Computed values

crystal & space group & system & functional & result \\
\hline
La$_3$Sn$_4$Bi & I4/mcm & neutral bismuth vacancy, supercell size: 32 atoms & r2SCAN & density of states within about 0.4 eV of the Fermi energy 0.559 states/eV per atom \\
La$_2$AuZn$_4$Al$_3$ & P$\bar{4}$m2 & neutral antisite lanthanum on the aluminum sublattice (4-fold site), supercell size: 30 atoms & HSE06 & density of states within about 0.4 eV of the Fermi energy 0.336 states/eV per atom \\
TiAl$_2$ & P2/m & - & SCAN & density of states within about 0.4 eV of the Fermi energy 0.439 states/eV per atom \\
ZnCr$_2$Te$_4$ & Fd$\bar{3}$m & neutral chromium vacancy, supercell size: 28 atoms & HSE06 & density of states within about 0.4 eV of the Fermi energy 0.234 states/eV per atom; spin polarization near the Fermi level 39.67 %; net spin magnetization integrated over the cell 18.36 μ_B; highest spin moment of any atom 3.418 μ_B \\
V$_2$MoMn & P4/mmm & iron substituting for manganese, on 1 of 8 sublattice sites & PBEsol & density of states within about 0.4 eV of the Fermi energy 0.632 states/eV per atom \\
TiW$_2$Mn & F$\bar{4}$3m & - & PBEsol & density of states within about 0.4 eV of the Fermi energy 0.650 states/eV per atom \\
HfNb$_6$MoN$_8$ & Pmm2 & vanadium substituting for niobium (site 3 of 6), on 1 of 12 sublattice sites & r2SCAN+SOC & density of states within about 0.4 eV of the Fermi energy 0.249 states/eV per atom \\
Pt$_4$CuSe$_8$ & R$\bar{3}$m & phosphorus substituting for selenium (3-fold site), on 1 of 16 sublattice sites & r2SCAN+SOC & density of states within about 0.4 eV of the Fermi energy 0.252 states/eV per atom \\